First-principles data

| Crystal | System | Theory | Result |
|---|---|---|---|
| layered hexagonal phase of GaN with a lutetium cation fraction of 8.33%, constrained to stay flat | -2% biaxial strain relative to the wurtzite phase's (0001) plane, one Ga44Lu4N48 SQS cell | r2SCAN+rVV10 | mean Bader charge of Ga 1.65 e; mean Bader charge of Lu 1.99 e; mean Bader charge of N -1.68 e |
| wurtzite GaN with La on 33.3% of the cation sites | (0001) film at +2% biaxial strain, one quasi-random Ga32La16N48 cell | r2SCAN+rVV10 | mean Bader charge of Ga 1.58 e; mean Bader charge of La 1.83 e; mean Bader charge of N -1.67 e |
| neodymium-doped zinc blende GaN, 8.33 at.% on the cation sublattice | zero pressure, one Ga44Nd4N48 SQS | r2SCAN+rVV10 | mean Bader charge of Ga 1.64 e; mean Bader charge of Nd 1.87 e; mean Bader charge of N -1.66 e |